Computed values

At the r2SCAN+rVV10+SOC level, substitutional Pb on the Sn site in SrSnGeO$_5$ (C2/c, #15) (1/4 substitution) shows a substitution energy of 3.07 eV.